Q: What does r2SCAN+rVV10 give for Pca2₁ Hf0.25Zr0.75O2 with 6.25% Ga on cation sites, compensated by vacancies on 1.56% of O sites (zero external stress, single Zr23Hf7Ga2O63 SQS cell, concerted ferroelectric switching via tetragonal geometry) (remark: not checked against measurements; the reversed state isn't stable)?
A: The barrier for reaching the tetragonal structure is 16.1 meV per formula unit.

Q: What does rev-vdW-DF2 give for SiH4* → SiH3* + H* on NiSi2(111), Si-terminated, 1.7 PF3 nm⁻² precoverage (cell cross-section 1.15 nm^2) (remark: this method missed its lab check on clean surfaces' barriers)?
A: The activation energy from the adsorbed reactant is 0.73 eV, the TS energy vs. gas-phase reactant is 0.49 eV and the transition-state energy relative to that on the clean surface, both referenced to the gas phase is -0.11 eV.

Task: estimate the HSE06-D3(BJ) result for the band of the Si-O stretch of OH bonded to Si (mixed with the motion of the slab's own bonds; the lower in wavenumber of 2 such; one mode per cell) at the reacting site before the step O-HfCl3* + H2O2 → O-HfCl2(OOH)* + HCl (earlier: HfCl4 binds at O-H and loses Cl as HCl) on hydroxylated α-cristobalite SiO2(101) (single silanols, 4.9 OH/nm²) (supercell cross-section 1.6 nm²).
Answer: ⟨d⟩ of the stretching bonds 1.627 Å

Q: What does rev-vdW-DF2 give for the reaction CH3C(C)O* → CH3CC* + O* on Si-terminated MnP-type RhSi(011) (axes b < a < c) precovered with 15.2 Si per nm² (cell cross-section 1.58 nm^2) (remark: this method missed its lab check on clean surfaces' barriers; the barrier may be too high, as the path starts above the reactants' lowest state; the surface itself rearranges)?
A: The reverse barrier referenced to the products adsorbed separately is 1.90 eV.

Task: estimate the RPBE//rev-vdW-DF2 result for ZrCp adsorbed on Al-terminated D023-ZrAl3(110) (remark: the same calculation in rev-vdW-DF2 missed its lab check).
Answer: formation energy relative to Zr(s), CH4(g) and H2(g) 4.44 eV

Task: estimate the r2SCAN on HSE06 geometries result for an Au-for-Al substitution (AuAl) in alpha-aluminum oxide (charge -1, spin 1/2, about C1 symmetry, nucleus: Al with 6 O at 1.84 to 2.01 Å, 2.86 Å from the atom with the most spin).
Answer: ²⁷Al nuclear quadrupole coupling constant (NQCC) 1.72 MHz and spin density integrated over the atom's Voronoi cell -0.002 electrons

Q: What does r²SCAN give for zinc(II) oxide in P6_3mc, No. 186 (B4 structure, compression ∥ [2-1-10], uniaxial stress state) (remark: past the first instability in r2SCAN)?
A: The strain energy at 14% compressive strain is 107.6 meV/atom, the strain energy at 16% compressive strain is 147.5 meV/atom, the strain energy at 18% compressive strain is 196.8 meV/atom, the strain energy at 20% compressive strain is 257.5 meV/atom, the strain energy at 22% compressive strain is 331.8 meV/atom and the strain energy at 24% compressive strain is 422.6 meV/atom.

Q: What does LAK on r2SCAN geometries give for Te-site-doped ZnTe (F-43m) with 5.6×10²⁰ P atoms per cm³ (3.12% of that sublattice) (ordered neutral dopants, r2SCAN+rVV10 lattice parameters of the pristine host, spin-orbit coupling neglected) (remark: the same calculation in HSE06 missed its lab check)?
A: The computed energy gap change due to doping, between the band edges of host character is -0.037 eV.

Q: What does rev-vdW-DF2 give for the reaction TiCpCl3(g) + 7/2 SiH3CH3(g) → TiSi2(s) + 3/2 SiCl2(g) + 17/4 C2H2(g) + 35/4 H2(g) (remark: this method missed its lab check, putting depositions too far uphill)?
A: The electronic energy change of the reaction, ΔE is 14.77 eV, the Gibbs free energy of reaction at 200 °C and 1 bar partial pressure of each gas is 7.35 eV, the Gibbs free energy of reaction at 300 °C and 1 bar partial pressure of each gas is 6.07 eV and the Gibbs free energy of reaction at 400 °C and 1 bar partial pressure of each gas is 4.76 eV.

Task: estimate the HSE06 on r2SCAN geometries result for Mn-doped SnO2 (P42/mnm, 4.17% of Sn sites substituted, 1.1×10²¹ cm⁻³) (periodic charge-neutral doping, pristine r2SCAN lattice constants, SOC not included) (remark: not checked against measurements; one dopant per cell can't show mixed charge states).
Answer: number of delocalized host-band carriers per dopant atom 0.00

Task: estimate the r2SCAN ΔSCF result for B on N's site next to B on N's site in h-BN in P63/mmc (at the measured lattice, charge -2, atom: B with 4 B at 1.58 to 1.90 Å, part of the defect) (remark: such values missed their lab check, which had only other elements).
Answer: B 1s core-level binding energy shift from the defect-free crystal -7.01 eV, initial-state contribution to the B 1s core-level shift relative to the perfect crystal -5.82 eV and final-state relaxation contribution to the B 1s BE shift from the perfect-lattice value -1.19 eV

Q: What does LDA give for antipolar orthorhombic (Pbca) HfO2 doped with 6.25 cat.% Sc, charge-compensated by oxygen vacancies on 1.56% of the O sites (ε_xx = ε_yy = +1% referred to the polar phase's (001) plane, this phase's own lowest-energy orientation, one SQS realization, Hf30Sc2O63) (remark: not checked against measurements)?
A: The min(a_pc, b_pc, c_pc) is 4.919 Å, the intermediate-length cell edge in the pseudocubic setting is 5.027 Å and the maximum pseudocubic lattice parameter is 5.226 Å.